r2SCAN predicts that GdN4NbSi (space group Fddd) (remark: the magnetic order is undecided) has a largest site-resolved magnetic moment of 6.94 μB, a net magnetization of 0.00 T and a min(E_non-FM) − E_FM of 0.0 meV per magnetic atom.

r2SCAN gives ThCr2Si2-type BaPd2As2 (space group I4/mmm) a density ρ of 7.80 g/cm3, an energy above the convex hull of competing phases of 25 meV atom⁻¹, a crystal binding energy relative to isolated atoms of 4.02 eV atom⁻¹ and a N(E_F) of 0.43 per eV per atom.

r2SCAN+rVV10 gives MgSb5 (space group C2/m) a heat of formation of -0.1 eV atom⁻¹.

r2SCANh predicts that BCr2O10PV2 (space group C2) has a heat of formation of -2.6 eV atom⁻¹.

r2SCAN+rVV10 gives ScHf(CN2)2N (space group Cc) a calculated bandgap of 2.3 eV.

r2SCAN+rVV10 gives ThTe2 (space group P4/n) a calculated bandgap of 0.7 eV.

r2SCAN predicts that O6RuY2Zn (space group P2_12_12_1) has a volume of 12 Å^3/atom.

r2SCAN gives AsCa2CuSn2 (space group R3m) a density ρ of 5.03 g/cm3, an energy above the convex hull of competing phases of 38 meV atom⁻¹ and a crystal binding energy relative to isolated atoms of 3.62 eV atom⁻¹.

r2SCAN predicts that Mg2O5Ta2 (space group P-3) has a magnetic moment per atom of 0.0 Bohr magnetons per atom.

r2SCAN gives the (331) surface of RuCuZn2 (space group Fm-3m) a work function of 4.7 eV.

r2SCAN gives AsMgNa (space group P4/nmm) a shear modulus of 23 GPa and a tensile modulus of 56 GPa.

QSGW with the vertex gives RbSbSn (space group P6_3mc) a bandgap E_g (QSGW + vertex) of 0.80 eV and a minimum direct band gap from QSGW with vertex corrections of 0.85 eV.

r2SCAN+rVV10 predicts that NdTe3Ti (space group P2_1/m) has a volume of 29 Å^3/atom.

HSE06 predicts that Ag2Cs4PS8V (space group C2) has a density ρ of 3.46 g/cm3 and an energy above the convex hull of competing phases of 9 meV atom⁻¹.

HSE06 predicts that CoCs2Fe2O6 (space group Cm) has a largest site-resolved magnetic moment of 3.67 μB and a net magnetization of 0.00 T.

r2SCAN predicts that C2Cu5S (space group P1) has a heat of formation of 0.0 eV atom⁻¹.

r2SCAN gives tetragonal sodium tetrahydroborate (space group P4_2/nmc) a magnetic moment per atom of 0.0 Bohr magnetons per atom.

vdW-DF3-opt2 gives NbSe2Ti (space group P6_3/mmc) a heat of formation of -0.9 eV atom⁻¹.

HSE06 predicts that BaCs2Se5Ti (space group P2_1) has a calculated smallest direct gap of 1.27 eV and a calculated fundamental gap including spin–orbit effects of 1.24 eV.

r2SCAN+rVV10 predicts that FIrS (space group Pmn2_1) has a volume of 15 Å^3/atom.

r2SCAN predicts that K14O16P4Se3 (space group P1) has a density ρ of 2.85 g/cm3, an energy above the convex hull of competing phases of 21 meV atom⁻¹ and a crystal binding energy relative to isolated atoms of 4.29 eV atom⁻¹.

r2SCAN predicts that rubidium auride (space group Cmcm) has a heat of formation of -0.3 eV atom⁻¹.

r2SCAN gives ScGeNbO6 (space group P-31m) a heat of formation of -2.7 eV atom⁻¹.

r2SCAN+rVV10 predicts that Si2CO6 (space group P21/c) has a density ρ of 2.22 g/cm3, an energy above the convex hull of competing phases of 31 meV atom⁻¹ and a crystal binding energy relative to isolated atoms of 6.29 eV atom⁻¹.

r2SCAN gives BaNb2Co2As4 (space group Amm2) a density ρ of 6.60 g/cm3, an energy above the convex hull of competing phases of 113 meV atom⁻¹, a crystal binding energy relative to isolated atoms of 4.57 eV atom⁻¹ and a N(E_F) of 0.52 per eV per atom.

r2SCAN+rVV10 gives CaCd4F5H6O7Tl (space group Pm) a shear modulus of 28 GPa and a tensile modulus of 77 GPa.

r2SCAN gives Be15Fe2Hf2 (space group R-3m) a bulk modulus of 135 GPa.

r2SCAN gives Ga2O5Pd (space group C2/m) a volume of 11 Å^3/atom.

r2SCAN+U gives O6RuV2 (space group P-1) a largest site-resolved magnetic moment of 0.84 μB, a net magnetization of 0.25 T and a Fermi-level spin polarization magnitude of 37 %.

r2SCAN gives CuRu (space group C2/m) a heat of formation of 0.0 eV atom⁻¹.

PBEsol+DMFT at 600 K with a fixed double counting, paramagnetic predicts that Co4Fe3In (space group Im-3m) (double counting: fixed, bands: pbesol, kelvin: 600) has a calculated paramagnetic-phase band gap from dynamical mean-field theory of 0.0 eV, a max. long-lived local moment m_z (DMFT, PM phase) of 2.50 μB and a largest equal-time local moment along one axis in DMFT of 2.73 μB.

r2SCAN gives Lu2O6Ru (space group P2_12_12_1) a density ρ of 8.25 g/cm3, an energy above the convex hull of competing phases of 33 meV atom⁻¹ and a crystal binding energy relative to isolated atoms of 6.11 eV atom⁻¹.